Q: What does r2SCAN+rVV10 give for Ba3CeInS6 (#167)?
A: The me* (DOS) is 14 m₀, the effective density of states for electrons at room temperature is 1.3e+21 cm⁻³, the splitting between the lowest CB and the next like-spin CB is 0.00 eV, the hole DOS effective mass is 17 m₀, the NV (300 K) is 1.8e+21 cm⁻³ and the splitting between the top valence band and the next same-spin band is 1.77 eV.

Task: estimate the r2SCAN+rVV10 result for Ba6P2NF3 (C2/m).
Answer: me* (DOS) 0.85 m₀, effective density of states for electrons at room temperature 2e+19 cm⁻³, E_CB2 − E_CB1 0.53 eV, effective mass of a hole (m*h) 3.7 m₀, hole DOS effective mass 6.4 m₀ and NV (300 K) 4.1e+20 cm⁻³

Task: estimate the r2SCAN+rVV10 result for C6H16N6O10Zn (C2/c).
Answer: me* (DOS) 6.5 m₀, effective density of states for electrons at room temperature 4.2e+20 cm⁻³, E_CB2 − E_CB1 0.00 eV, effective mass of a hole (m*h) 38 m₀, hole DOS effective mass 16 m₀ and NV (300 K) 1.7e+21 cm⁻³

Task: estimate the DFT (r2SCAN) result for TlPaTiO5 (#15).
Answer: me* (DOS) 15 m₀, effective density of states for electrons at room temperature 1.5e+21 cm⁻³, E_CB2 − E_CB1 0.00 eV, effective mass of a hole (m*h) 2.3 m₀, hole DOS effective mass 4.3 m₀ and NV (300 K) 2.2e+20 cm⁻³

Task: estimate the r2SCAN+U result for BaPbNiF6 (#143).
Answer: me* (DOS) 6.0 m₀, effective density of states for electrons at room temperature 3.7e+20 cm⁻³, splitting between the lowest CB and the next like-spin CB 0.10 eV, spin splitting between the conduction band edges 0.30 eV, effective mass of a hole (m*h) 9.3 m₀ and hole DOS effective mass 8.2 m₀

Task: estimate the DFT (r2SCAN) result for Cs2KCdF5 (Immm).
Answer: me* (DOS) 0.49 m₀, effective density of states for electrons at room temperature 8.7e+18 cm⁻³, E_CB2 − E_CB1 1.20 eV, effective mass of a hole (m*h) 2.0 m₀, hole DOS effective mass 8.1 m₀ and NV (300 K) 5.8e+20 cm⁻³

Task: estimate the r2SCAN+U result for LiY5Mo2O12 (#8).
Answer: me* (DOS) 9.0 m₀, effective density of states for electrons at room temperature 6.7e+20 cm⁻³, splitting between the lowest CB and the next like-spin CB 0.22 eV, hole DOS effective mass 17 m₀, NV (300 K) 1.8e+21 cm⁻³ and splitting between the top valence band and the next same-spin band 0.05 eV

Q: What does DFT (r2SCAN) give for DyMoO4Cl (#12)?
A: The me* (DOS) is 1.5 m₀, the effective density of states for electrons at room temperature is 4.6e+19 cm⁻³, the E_CB2 − E_CB1 is 0.35 eV, the effective mass of a hole (m*h) is 1.7 m₀, the hole DOS effective mass is 9.6 m₀ and the NV (300 K) is 7.5e+20 cm⁻³.

Q: What does DFT (r2SCAN) give for Rb2TeO4 (Ama2)?
A: The me* (DOS) is 0.63 m₀, the effective density of states for electrons at room temperature is 1.3e+19 cm⁻³, the E_CB2 − E_CB1 is 0.93 eV, the effective mass of a hole (m*h) is 11 m₀, the hole DOS effective mass is 13 m₀ and the NV (300 K) is 1.1e+21 cm⁻³.

Task: estimate the DFT (r2SCAN) result for Na5AuO2(CO3) (#25).
Answer: me* (DOS) 1.4 m₀, effective density of states for electrons at room temperature 3.9e+19 cm⁻³, E_CB2 − E_CB1 1.58 eV, effective mass of a hole (m*h) 13 m₀, hole DOS effective mass 13 m₀ and NV (300 K) 1.2e+21 cm⁻³

Task: estimate the DFT (r2SCAN) result for RbTlPuF6 (P-31c).
Answer: me* (DOS) 19 m₀, effective density of states for electrons at room temperature 2.1e+21 cm⁻³, splitting between the lowest CB and the next like-spin CB 0.00 eV, spin splitting between the conduction band edges 0.98 eV, hole DOS effective mass 15 m₀ and NV (300 K) 1.5e+21 cm⁻³

Task: estimate the r2SCAN+rVV10 result for Cs2CePmSe4 (P2/m).
Answer: me* (DOS) 1.0 m₀, effective density of states for electrons at room temperature 2.6e+19 cm⁻³, splitting between the lowest CB and the next like-spin CB 0.01 eV, hole DOS effective mass 25 m₀, NV (300 K) 3.2e+21 cm⁻³ and splitting between the top valence band and the next same-spin band 1.48 eV